We ran DD-PBE0 on rhombohedral BaTiO3 (R3m) (+0.5% uniaxial strain along [11-20]) and found that its calculated smallest direct gap is 4.097 eV. In the lab, unstrained BaTiO3 (tetragonal, P4mm) shows a smallest direct gap of 3.13 eV (single crystal, 298 K, from k^2 extrapolation, optical absorption edge).